| formula | case | method | remark | interatomic Cl-Zn distance in the activated complex (bond made by the reaction) [Å] | interatomic P-F distance in the activated complex (bond made by the reaction) [Å] | interatomic P-Cl distance in the activated complex (bond cleaved by the reaction) [Å] | F–Zn distance at the saddle point, shorter of two bonds broken by the reaction [Å] | F-Zn distance at the transition state, a bond that the reaction breaks, longer of two [Å] | lower bound on the barrier's imaginary frequency along the reaction coordinate at the transition state [cm⁻¹] |
|---|---|---|---|---|---|---|---|---|---|
| fluorinated w-ZnO(10-10) (11.9 F/nm²) | ligand transfer F* + PCl3 → Cl* + PFCl2, which hands Cl to a top Zn atom (originally bonded to 4 F and 1 O), 1.34 nm² supercell | r²SCAN+rVV10 | the surface is metastable, as it has a lower form | 2.48 | 1.99 | 2.28 | 1.99 | 2.73 | 100 |